{"compound": "GB diffusion of Ni in the Σ5 (210)[001] symmetric tilt GB of fcc Al", "method": "DFT-r2SCAN", "remark": "this method missed its lab check", "segregation energy from the energetically most favorable site in bulk aluminum (negative if exothermic) [eV]": -0.97}